Computed values

Q: What does r²SCAN give for the point defect Si(Ge) (site 1 of 2) in Cd1 Ge2 O7 Sn1 (Imma) (sublattice concentration 1/8)?
A: The a-axis lattice constant is 6.669 Å, the lattice constant b is 6.998 Å, the c-axis length is 9.870 Å, the mean distance between the dopant and its 6 nearest neighbours is 1.810 Å and the relative variation of the volume per atom is -0.951 %.

Q: What does r²SCAN+rVV10 give for Mn substituting for Nb (site 2 of 2) in NbS3-I (P-1) (1 in 8)?
A: The a-axis lattice constant is 5.027 Å, the lattice constant b is 6.797 Å, the c-axis length is 9.140 Å, the mean distance between the dopant and its 8 nearest neighbours is 2.643 Å and the relative variation of the volume per atom is 0.815 %.

Q: What does HSE give for K1 Pt1 Rb1 Te2 (Imm2)?
A: The a-axis lattice constant is 4.005 Å, the lattice constant b is 8.088 Å, the c-axis length is 10.62 Å, the ρ_calc is 5.552 g/cm3, the mean nearest-neighbour distance is 3.027 Å and the mean separation ⟨d⟩ between rubidium and its 17 closest neighbors is 4.095 Å.

Task: estimate the r²SCAN result for the point defect Si(Sn) in ilmenite CdSnO3 (sublattice concentration 1/8).
Answer: a-axis lattice constant 5.406 Å, c-axis length 15.03 Å, mean distance between the dopant and its 6 nearest neighbours 1.832 Å and relative variation of the volume per atom -2.454 %